DFT results

Calculations on Sc6As5Se [C2/m, No. 12] with PBEsol yield a density of states N(E) averaged over approximately EF ± 0.4 eV of 0.217 states/eV per atom. With r2SCAN+SOC, we obtain for Ga on the As site (4-fold site) in LaCoNiAs2 [Cmme, No. 67] (on 1 of 12 sublattice sites) a density of states N(E) averaged over approximately EF ± 0.4 eV of 0.650 states/eV per atom. Calculations on Pt substituting for Y in AlB2-type YB2 [P6/mmm] (1 in 18) with r2SCAN yield a density of states N(E) averaged over approximately EF ± 0.4 eV of 0.280 states/eV per atom. With BEEF-vdW, we obtain for Nb4O5 [P42/nmc] a density of states N(E) averaged over approximately EF ± 0.4 eV of 0.326 states/eV per atom. Calculations on Se on the Ir site in IrO2 [Pa-3, No. 205] (x_Se = 25%) with LDA yield a density of states N(E) averaged over approximately EF ± 0.4 eV of 0.535 states/eV per atom. With LDA+U, we obtain for Ta on the Cm site in CmO2 [Fm-3m, No. 225] (on 1 of 8 sublattice sites) (remark: doubtful) a density of states N(E) averaged over approximately EF ± 0.4 eV of 0.464 states/eV per atom and a spin polarization near EF of 99.19 %. Calculations on Ga on the Al site (next to 6 Al, 3 Co, 4 Ir and 1 Pt) in Ir2Co2PtAl5 [P-1, No. 2] (on 1 of 15 sublattice sites) with HSE06 yield a density of states N(E) averaged over approximately EF ± 0.4 eV of 0.245 states/eV per atom. With HSE06, we obtain for La2Pd6B [P-3m1] a density of states N(E) averaged over approximately EF ± 0.4 eV of 0.247 states/eV per atom. Calculations on La2Ir5B4 [Fmmm, No. 69] with OFR2 yield a density of states N(E) averaged over approximately EF ± 0.4 eV of 0.272 states/eV per atom. Calculations on Ge substituting for In in LaZn2In [Pmma] (1 in 8) with r2SCAN yield a density of states N(E) averaged over approximately EF ± 0.4 eV of 0.430 states/eV per atom. Calculations on UPO4Cl [Cmcm, No. 63] with MS-PBEl (remark: doubtful) yield a density of states N(E) averaged over approximately EF ± 0.4 eV of 0.462 states/eV per atom and a spin polarization near EF of 99.93 %. Calculations on AuSb (100) [Pnma, No. 62] (12.3 Å thick) with PBEsol yield a density of states N(E) averaged over approximately EF ± 0.4 eV of 0.458 states/eV per atom.